DFT results

aqueous Ga–As oxidation reaction between H2O2 and the Ga(OH)2(H2O)–AsH2 molecular cluster model of GaAs, multistep oxidation, 1 extra explicit water, 1 M etchant by ωB97M-V/SMD//B3LYP-D4 (remark: this method missed its lab check; B3LYP-D4 and ωB97M-V disagree, so the saddle may be misplaced; probably too high, as this functional overestimates saddles with a long O-O bond; the metal has fewer neighbors than in many solids, so may react far more easily than its film; the metal may hold too few waters; ωB97M-V's barriers on metals are below measured ones) -> gas-phase ΔEel part of the activation Gibbs energy at 25 °C -0.8 kJ/mol, implicit-solvent correction to the activation free energy at 25 °C 65.5 kJ/mol, zero-point vibrational energy (ZPVE) contribution to the Gibbs energy of activation at 25 °C -2.9 kJ/mol, thermal enthalpy contribution to the Gibbs free energy of activation at 25 °C -4.0 kJ/mol, contribution of the entropy of activation to ΔG‡ at 25 °C (−TΔS‡) 58.1 kJ/mol
the aqueous cleavage of the Sc-N bond of Sc(OH)F(H2O)-NHSc(OH)2(H2O) (a cluster model of ScN) by acid hydrolysis with H3O⁺, 3 further explicit waters, etchant at 1 mol/L, hydrolysis by ωB97M-V/SMD//B3LYP-D4 (remark: this method missed its lab check; the change with temperature is unreliable; the metal has fewer neighbors than in many solids, so may react far more easily than its film; the metal may hold too few waters; ωB97M-V's barriers on metals are below measured ones; forms with a further bridge, which can be much lower, were left out) -> Gibbs free energy of activation ΔG‡ at 80 °C for the greatest climb from the reactants or any previously reached minimum 58.9 kJ/mol, log10 of the Eyring rate constant per bond (s⁻¹) at 80 °C and 1 M etchant 4.1, Gibbs free energy of activation ΔG‡ at 160 °C for the greatest climb from the reactants or any previously reached minimum 61.0 kJ/mol, log10 of the Eyring rate constant per bond (s⁻¹) at 160 °C and 1 M etchant 5.6